rev-vdW-DF2//r²SCAN+rVV10 run on partially Br-exchanged AlN(10-10) (6.5 OH per nm² replaced by Br), originally with one OH on each top Al and one H on each top N, 0.93 nm² surface cell (remark: the starting surface has a lower form) finished: change in vacuum level on surface modification, aligned to the potential in the slab interior = 1.33 eV
HSE06//r²SCAN+rVV10 run on Ge(100)-p(2×2) + 1.6 I/nm², adsorbed on the bare buckled-dimer surface, 1.28 nm² surface cell (remark: r2SCAN+rVV10 missed its lab check on level shifts) finished: change in vacuum level on surface modification, aligned to the potential in the slab interior = 0.42 eV
r²SCAN+rVV10 run on initially bare GaAs(110), after adsorbing 17.7 F per nm², 1.35 nm² cell (remark: a rebuilt layer, which a real surface needn't reach; this method missed its lab check on level shifts) finished: change in vacuum level on surface modification, aligned to the potential in the slab interior = 1.37 eV
HSE06//r²SCAN+rVV10 run on fluorinated monoclinic HfO₂(-111) (restructured, F-bearing) after a surface uptake of 3.1 HF nm⁻², 1.31 nm² surface cell (remark: a rebuilt layer, which a real surface needn't reach) finished: change in vacuum level on surface modification, aligned to the potential in the slab interior = -0.98 eV
HSE06//r²SCAN+rVV10 run on initially bare Si(100), with buckled dimers (p(2×2)), after adsorbing 13.5 N per nm², 1.18 nm² cell (remark: a rebuilt layer, which a real surface needn't reach; r2SCAN+rVV10 missed its lab check on level shifts) finished: change in vacuum level on surface modification, aligned to the potential in the slab interior = -0.37 eV
r²SCAN+rVV10 run on α-Al₂O₃(1-102) following HF adsorption on the bare surface to θ = 4.1 nm⁻², 1.22 nm² surface cell finished: change in vacuum level on surface modification, aligned to the potential in the slab interior = 1.39 eV
RPBE//r²SCAN+rVV10 run on initially clean monoclinic WO₃(001) with 3.7 × 10¹⁴ O atoms per cm² replaced, each by 2 Cl atoms, 1.08 nm² surface cell finished: change in vacuum level on surface modification, aligned to the potential in the slab interior = 0.41 eV
HSE06//r²SCAN+rVV10 run on SrO-terminated tetragonal SrTiO₃(001), initially bare, with 0.8 O per nm² each replaced by 2 Cl, 1.21 nm² surface cell finished: change in vacuum level on surface modification, aligned to the potential in the slab interior = 1.66 eV